Au2Cu3In in P-6m2, #187 was studied in PBEsol, where its min. optical phonon freq. at Γ (imag. as negative) equals 31.36 cm-1.
La2SnTe in R-3m, #166 was studied in PET-OMat-S (machine-learned potential) (remark: without LO-TO splitting), where its maximum zone-center phonon frequency (no LO-TO splitting) equals 127 cm-1.
Within SCAN, RhCo3Al4 in P4/mmm, #123 (remark: doubtful: it includes the strain energy of another functional's geometry) is found to have a ΔEf of -0.80 eV/atom.
Ni2Ga2Sn in P-3m1, #164 (biaxial ε∥ = -3%, (0001) plane) was studied in CHGNet 0.3.0 (machine-learned potential), where its volume equals 15.6 Å^3/atom.